DFT results

Calculations on Al<sub>3</sub>As<sub>2</sub>N (space group Cmc2<sub>1</sub>, orthorhombic) with LAK (remark: doubtful: it includes the strain energy of another functional's geometry) yield a mixing energy relative to AlN and AlAs in the P63mc structure of 182.6 meV per atom.
With optB86b-vdW, we obtain for Al<sub>6</sub>As<sub>5</sub>N (space group P31m, trigonal) (remark: doubtful: it includes the strain energy of another functional's geometry) a mixing energy relative to AlN and AlAs in the P63mc structure of 96.77 meV per atom.